First-principles data

With DFT-r2SCAN, we obtain for ZrSi2 in contact with GaP(110) an energy per unit interface area of 0.56 J/m2.
Calculations on TiSi(210) grown on HgI2(001) with r²SCAN+rVV10 (remark: this method failed a lab check: work of separation) yield a work of separation of 0.68 J/m2.
With r²SCAN+rVV10 with HSE06 band edges, we obtain for Pnma Ni2Si(001) on Fm-3m LaN(100) (remark: this method failed a lab check: a barrier's change between two metals on one substrate) an electron injection barrier of -0.37 eV and a hole injection barrier of 1.01 eV.
With r²SCAN+rVV10, we obtain for VB(001) grown on ZnCN2(110) a shortest nearest-neighbour distance across the interface of 1.54 Å and an interface dipole Δ of -0.98 eV.
Calculations on the interface of PbSnO3 with BaTi0.75Zr0.25O3 on a (001) BaTi0.75Zr0.25O3 substrate with a dielectric-dependent hybrid with spin–orbit coupling yield a valence-band edge of PbSnO3 above that of BaTi0.75Zr0.25O3 of 0.456 eV, a computed band gap of PbSnO3 of 3.012 eV and a computed band gap of BaTi0.75Zr0.25O3 of 3.402 eV.
Calculations on NbC in contact with diamond(110) with r²SCAN with HSE06 band edges (remark: this method failed its lab check) yield an electron injection barrier of 4.37 eV and a hole injection barrier of 0.93 eV.
Calculations on the SnS/CdI2 vdW heterojunction with r²SCAN+rVV10 with HSE06 band edges yield a conduction-band edge of SnS above that of CdI2 of 0.613 eV.
Calculations on Mo0.5W0.5Te2 on MoS2 with r²SCAN+rVV10 yield an areal binding energy of 17.61 meV/Å², an interfacial distance of 3.631 Å and an interface dipole Δ of -0.111 eV.
Calculations on Mo3Ge(100) grown on PdSi(101) with r²SCAN+rVV10 yield a work of separation of 3.52 J/m2, a shortest nearest-neighbour distance across the interface of 2.47 Å and a work function of Mo3Ge minus that of PdSi of -0.84 eV.
With r²SCAN+rVV10, we obtain for TaC(100) grown on LiRhO2(0001) a shortest nearest-neighbour distance across the interface of 2.08 Å and an interface dipole Δ of 1.50 eV.
With r²SCAN with HSE06 band edges, we obtain for Al in contact with BeTe(001) (remark: this method failed a lab check: a barrier's change between two contacts on one III–V crystal; this method failed a lab check: a barrier's change between two nitrides or other such compounds on Si or Ge) an electron injection barrier of 1.41 eV and a hole injection barrier of 1.00 eV.
Calculations on LaCrO3(100) grown on ZnSnO3(11-20) with r²SCAN+rVV10 yield a work of separation of 3.02 J/m2, a shortest nearest-neighbour distance across the interface of 2.01 Å and an interface dipole Δ of -1.53 eV.